ZrSi2O6 [C222, #21] | PBEsol | calculated density: 2.622 g/cm³ | mean nearest-neighbour (NN) spacing: 1.658 Å | a-axis lattice constant: 5.183 Å | lattice constant b: 9.908 Å | c-axis lattice parameter: 6.004 Å | ⟨d⟩ from the Zr site to its 4 NNs: 1.946 Å
B2 AlNi, under biaxial strain of +1.5% in the (001) plane | PBEsol | calculated density: 6.003 g/cm³ | mean nearest-neighbour (NN) spacing: 2.488 Å | minimum first-shell distance around Al: 2.488 Å | d_max from Al to its first coordination shell: 2.488 Å | relative change in the (001) interplanar spacing: -1.948 %; vs measured: unstrained AlNi (B2, Pm-3m): density 5.9 g/cm³
ZnNi3Ru2 [P4/mmm, #123] | PBEsol | calculated density: 10.44 g/cm³ | mean nearest-neighbour (NN) spacing: 2.535 Å | a-axis lattice constant: 2.576 Å | c-axis lattice parameter: 21.27 Å | ⟨d⟩ from the Ru site to its 12 NNs: 2.564 Å
ordered PdGe0.5Si0.5 [P21, #4] | LDA | calculated density: 8.884 g/cm³ | mean nearest-neighbour (NN) spacing: 2.464 Å | a-axis lattice constant: 4.936 Å | lattice constant b: 4.673 Å | c-axis lattice parameter: 5.119 Å | ∠(a, c) of the conventional cell: 96.89 degrees